Calculated properties

| compound | space group | functional | log moment slope with log volume | hydrostatic bulk modulus [GPa] |
|---|---|---|---|---|
| tetragonal CuPd2V | I4/mmm, no. 139 | r²SCAN | 1.79 | 173 |
| tetragonal Ga3PdRh4 | P4/mmm, no. 123 | r²SCAN | 1.59 | 210 |
| tetragonal Pt9Pd2Fe | P4/mmm, no. 123 | r²SCAN | 0.86 | 248 |
| tetragonal PtPd4CrP | P4/mmm, no. 123 | r²SCAN | 0.43 | 184 |
| orthorhombic In6Zr5Y | Immm, no. 71 | r²SCAN | 5.67 | 91.0 |
| NaBa3RhO6 | R-3c | r²SCAN | 0.08 | 90.9 |
| tetragonal FeWNb2 | P4/mmm, no. 123 | r²SCAN | 2.53 | 196 |
| tetragonal IrMg3Y4 | P4/mmm, no. 123 | r²SCAN | -2.82 | 49.1 |
| SrRhO2 | Cmcm | r²SCAN | 0.18 | 90.1 |
| NaEuS2 | R-3m | r²SCAN | 0.09 | 40.5 |
| orthorhombic CuEu2KS6 | Fddd, no. 70 | r²SCAN | 0.09 | 25.0 |
| tetragonal BiGd2O2 | I4/mmm, no. 139 | r²SCAN | 0.01 | 71.2 |
| Hf4CoNi | I422 | r²SCAN | 6.85 | 121 |
| monoclinic IrGaMnO6 | C2/c, no. 15 | r2SCAN+U | 0.98 | 133 |
| trigonal TiRhMnO6 | P-31c, no. 163 | r2SCAN+U | 1.71 | 217 |
| V3CrGa2N2 | P3m1 | r²SCAN | 3.04 | 160 |
| YTiAu6 | Pmm2 | r²SCAN | 4.78 | 129 |
| TiCo3Ga2 | P-3m1 | r²SCAN | 2.17 | 175 |
| tetragonal MnCr8 | I4/mmm, no. 139 | r²SCAN | 1.72 | 81.5 |
| Ni2V8O15 | C2/c | r2SCAN+U | 0.28 | 223 |
| Ti3Fe2Pd | P4/mmm | r²SCAN | 2.73 | 143 |
| Ti3TlN | Pm-3m | r²SCAN | 3.09 | 150 |
| orthorhombic InRh3Mn2 | Cmmm, no. 65 | r²SCAN | 0.41 | 172 |
| VRuP2 | Pmc21 | r²SCAN | 4.10 | 174 |